Compound; Case; Functional; ¹⁴N quadrupole coupling constant e²qQ/h [MHz]; Spin density integrated over the atom's Voronoi cell [electrons]
w-aluminum nitride; gold on the aluminum site, charge +1, spin 3/2, about C3v symmetry, nucleus: N with 3 Al at 1.89 to 1.91 Å and 1 Au at 2.11 Å, 2.11 Å from the atom with the most spin, mean of 3 alike; r2SCAN on HSE06 geometries; 4.05; 0.442